Calculated properties

r²SCAN run on Mn (R-3m), at 15 GPa finished: DOS near EF (about ±0.2 eV) = 1.234 states/eV per atom, mean Fermi velocity ⟨vF⟩ = 3.123 10⁵ m/s
AM05 run on Al3CoRu2 (P4/mmm) finished: DOS near EF (about ±0.2 eV) = 0.691 states/eV per atom
GGA-PBEsol run on CaRuO3 (Cmcm) finished: DOS near EF (about ±0.2 eV) = 0.618 states/eV per atom, shear modulus (VRH average) = 86.50 GPa, Hill Young's modulus EH = 223.4 GPa, isotropic Poisson ratio (VRH) = 0.291, polycrystalline longitudinal sound velocity = 7.151 km/s, aggregate shear-wave velocity VS = 3.880 km/s
LDA (VWN) run on CdSnS2 (P4/mmm) finished: DOS near EF (about ±0.2 eV) = 0.181 states/eV per atom, mean Fermi velocity ⟨vF⟩ = 7.367 10⁵ m/s
LAK run on ordered Mg0.6Zn0.2Cd0.2 (Imm2) finished: DOS near EF (about ±0.2 eV) = 0.271 states/eV per atom
OFR2 run on tungsten digermanide (I4/mmm), -1% biaxial strain parallel to (001) finished: DOS near EF (about ±0.2 eV) = 0.269 states/eV per atom, mean Fermi velocity ⟨vF⟩ = 4.649 10⁵ m/s, E_strained − E_unstrained = 5.053 meV per atom, mean in-plane stress (negative in compression) = -4.313 GPa
WC run on Zr4AuGe (I422) finished: DOS near EF (about ±0.2 eV) = 1.185 states/eV per atom
r²SCAN run on La2MgN2 (I4/mmm) finished: DOS near EF (about ±0.2 eV) = 0.345 states/eV per atom, polarization-averaged intraband plasma energy = 3.085 eV, intraband plasma frequency ωp (E ∥ ab) = 2.268 eV, bare c-axis plasma frequency ωp,c = 4.275 eV, bulk resistivity × MFP, directional mean = 25.46 10⁻¹⁶ Ω m², in-plane ρλ product = 43.13 10⁻¹⁶ Ω m²